Simulation summary

Within r2SCAN+D3(BJ), W₄S₃Te₅ in Pm, No. 6 is found to have a formation energy from the elements of -0.3 eV per atom.